First-principles data

| compound | space group | system | theory | computed E_gap (HOMO-LUMO) [eV] |
|---|---|---|---|---|
| CdIn2SnAs4 | I-42m | lead incorporated on the tin sublattice, on 1 of 4 sublattice sites | HSE | 0.137 |